* NbVC2 [R-3m]: r2SCAN meta-GGA surface energy of the most stable facet and termination in the C-rich limit 1.42 J m-2, WF of the most easily formed facet in its most stable termination at the carbon-rich chemical potential limit 3.94 eV
* HfNi15Sn4 intermetallic [P4/mmm]: r2SCAN meta-GGA ΔHf -0.20 eV atom⁻¹
* ordered LiSn0.5Si0.5S2 [I-42m]: DFT (PBEsol) V/N 19.2 Å3/atom
* α-GeS, P_{S} center: a hydrogen-like model (on r2SCAN+rVV10's band mass) (remark: a hydrogen-like estimate) acceptor level position above Ev 0.05 eV, depth of the defect's deepest level from the nearer band edge 0.05 eV